Computed values

Q: What does r2SCAN with half a core hole give for an O atom (neighbours Ga at 1.83 Å (which has 4 O), In at 2.12 Å (5 O), In at 2.26 Å (6 O)) in amorphous In-Ga oxide (In:Ga = 1:2) (defect-free, quenched sample 5, 1 eV broadening, energy scale calibrated to ZnO's measured peak) (remark: such values missed their lab check; a learned potential made the glass)?
A: The O K-edge XANES onset energy at σ = 0.25 Mb is 532.07 eV, the O K-edge XAS centroid (528–548 eV) is 538.28 eV, the energy of the 1st of 2 peaks in the oxygen K-edge X-ray absorption spectrum is 534.5 eV and the energy of the 2nd of 2 peaks in the O K-edge XANES is 537.0 eV.

Task: estimate the r2SCAN with half a core hole result for an O atom (neighbours Zn at 1.93 Å (which has 4 O), Zn at 1.96 Å (4 O), Zn at 2.06 Å (5 O), Zn at 2.07 Å (5 O)) in amorphous Ga-Zn oxide (Ga:Zn = 1:5) (defect-free, quenched sample 2, 1 eV broadening, energy scale calibrated to ZnO's measured peak) (remark: such values missed their lab check; a learned potential made the glass).
Answer: O K-edge XANES onset energy at σ = 0.25 Mb 531.45 eV, O K-edge XAS centroid (528–548 eV) 539.04 eV, energy of the 1st of 3 peaks in the oxygen K-edge X-ray absorption spectrum 533.5 eV, energy of the 2nd of 3 peaks in the O K-edge XANES 537.6 eV and oxygen K-edge NEXAFS peak position (3rd peak out of 3) 543.1 eV

Q: What does LAK with a full core hole on r2SCAN geometries give for an O atom (neighbours Zn at 2.11 Å (which has 4 O), In at 2.14 Å (6 O), In at 2.23 Å (5 O), In at 2.26 Å (5 O)) in amorphous In-Zn mixed oxide with a molar In-to-Zn ratio of 1:1 (undefected host, quenched structure no. 7, broadening width 1 eV, energies corrected to reproduce the experimental peak in ZnO) (remark: such values missed their lab check; a learned potential made the glass)?
A: The O K-edge XANES onset energy at σ = 0.25 Mb is 531.36 eV, the O K-edge XAS centroid (528–548 eV) is 538.24 eV, the energy of the 1st of 3 peaks in the oxygen K-edge X-ray absorption spectrum is 532.7 eV, the energy of the 2nd of 3 peaks in the O K-edge XANES is 537.7 eV and the oxygen K-edge NEXAFS peak position (3rd peak out of 3) is 544.9 eV.

Task: estimate the r2SCAN with a full core hole result for an O atom (neighbours Ga at 1.85 Å (which has 4 O), Ga at 1.97 Å (5 O), In at 2.25 Å (6 O), In at 2.63 Å (6 O)) in amorphous In-Ga-Zn oxide (In:Ga:Zn = 3:2:1) (defect-free, quenched sample 3, 1 eV broadening, energy scale calibrated to ZnO's measured peak) (remark: such values missed their lab check; a learned potential made the glass).
Answer: O K-edge XANES onset energy at σ = 0.25 Mb 532.43 eV, O K-edge XAS centroid (528–548 eV) 538.31 eV and O K-edge absorption peak energy (single peak) 534.4 eV

Task: estimate the LAK with a full core hole on r2SCAN geometries result for an O atom (neighbours Zn at 1.98 Å (which has 4 O), Zn at 2.01 Å (4 O), Zn at 2.02 Å (4 O), Zn at 2.14 Å (4 O), Zn at 2.24 Å (4 O); 2.37 Å from the defect) at an O vacancy (charge +2; the missing O was bonded to 4 Zn; nearest metals Zn at 1.7 Å, Zn at 2.4 Å, Zn at 2.7 Å, Zn at 2.9 Å and In at 3.1 Å) in amorphous In-Zn mixed oxide with a molar In-to-Zn ratio of 1:5 (1 eV line broadening, absolute energy scale set by the measured peak of ZnO) (remark: such values missed their lab check; a learned potential made the glass; includes a lasting rearrangement of the glass).
Answer: O K-edge XANES onset energy at σ = 0.25 Mb 532.11 eV, O K-edge XAS centroid (528–548 eV) 538.35 eV, energy of the 1st of 2 peaks in the oxygen K-edge X-ray absorption spectrum 534.0 eV and energy of the 2nd of 2 peaks in the O K-edge XANES 545.2 eV

Q: What does r2SCAN with half a core hole give for an O atom (neighbours Ga at 1.82 Å (which has 4 O), In at 2.11 Å (6 O), In at 2.19 Å (5 O)) in amorphous mixed oxide of indium, gallium and zinc in the atomic proportions 3:1:1 (undefected host, quenched structure no. 7, broadening width 1 eV, energies corrected to reproduce the experimental peak in ZnO) (remark: such values missed their lab check; a learned potential made the glass)?
A: The O K-edge XANES onset energy at σ = 0.25 Mb is 532.20 eV, the O K-edge XAS centroid (528–548 eV) is 538.62 eV, the energy of the 1st of 2 peaks in the oxygen K-edge X-ray absorption spectrum is 534.6 eV and the energy of the 2nd of 2 peaks in the O K-edge XANES is 539.5 eV.

Q: What does r2SCAN with half a core hole give for an O atom (neighbours Ga at 1.91 Å (which has 6 O), In at 2.06 Å (5 O), In at 2.12 Å (6 O)) in amorphous In-Ga oxide (In:Ga = 2:1) (defect-free, quenched sample 5, 1 eV broadening, energy scale calibrated to ZnO's measured peak) (remark: such values missed their lab check; a learned potential made the glass)?
A: The O K-edge XANES onset energy at σ = 0.25 Mb is 531.55 eV, the O K-edge XAS centroid (528–548 eV) is 538.93 eV, the energy of the 1st of 4 peaks in the oxygen K-edge X-ray absorption spectrum is 533.4 eV, the energy of the 2nd of 4 peaks in the O K-edge XANES is 536.5 eV, the oxygen K-edge NEXAFS peak position (3rd peak out of 4) is 539.9 eV and the position of the 4th of 4 absorption peaks at the O K edge is 541.7 eV.

Q: What does r2SCAN with a full core hole give for an O atom (neighbours Zn at 1.86 Å (which has 3 O), Ga at 1.92 Å (4 O), Zn at 2.14 Å (5 O), In at 2.27 Å (5 O); 3.47 Å from the defect) at an O vacancy (charge +2; the missing O was bonded to 1 In and 2 Zn; nearest metals Zn at 2.6 Å, Zn at 2.7 Å, In at 3.1 Å, Zn at 3.5 Å and Ga at 3.6 Å) in amorphous InGaZnO4 cooled from the melt at 270 K/ps (1 eV line broadening, absolute energy scale set by the measured peak of ZnO) (remark: such values missed their lab check; a learned potential made the glass; includes a lasting rearrangement of the glass)?
A: The O K-edge XANES onset energy at σ = 0.25 Mb is 532.12 eV, the O K-edge XAS centroid (528–548 eV) is 538.48 eV, the energy of the 1st of 4 peaks in the oxygen K-edge X-ray absorption spectrum is 533.6 eV, the energy of the 2nd of 4 peaks in the O K-edge XANES is 537.1 eV, the oxygen K-edge NEXAFS peak position (3rd peak out of 4) is 539.8 eV and the position of the 4th of 4 absorption peaks at the O K edge is 545.2 eV.